| crystal | space group | case | functional | remark | result |
|---|---|---|---|---|---|
| cubic YScAgIn | #216 | - | r2SCAN meta-GGA | - | total EPC strength λ 0.343; electronic mean free path ℓ at 300 K 4.428 nm |
| rhombohedral AuAgCl₆ | #148 | biaxially strained by -1.5% in the (0001) plane | DD-PBE0 | doubtful: the step to a band edge, which was taken from another method's bands, may not hold here | computed smallest direct gap 1.318 eV |